DFT results

DFT-PBE run on Sr2TiRuO6 (I4/m), cell parameters taken from Sr2ZrRuO6 finished: density of states N(E) averaged over approximately E_F ± 0.2 eV = 0.257 states/eV per atom, spin polarization P close to the Fermi level = -90.38 %, maximum atom-resolved spin moment = 1.385 μ_B